formula  system  method  Cu-F distance at the transition state (a bond that the reaction forms) [Å]  Cu-F distance at the transition state (a bond that the reaction breaks, shorter of two) [Å]  Cu-F distance at the transition state (a bond that the reaction breaks, longer of two) [Å]  lower bound on the transition state's imaginary frequency [cm-1]
Cu(100) with 1.0 F per nm² on its terrace  etch step *CuF + *F → CuF2(g) (the Cu is an adatom, and takes F from the terrace), 1.01 nm² cell  r2SCAN+rVV10  2.38  2.07  3.12  120